Simulation summary

Calculations on monoclinic Bi2SSeTe in #12 with rev-vdW-DF2 yield a formation enthalpy of -0.37 eV atom⁻¹.
Calculations on hexagonal LaPdGa in #187 with DFT (r2SCAN) yield a formation enthalpy of -0.87 eV atom⁻¹.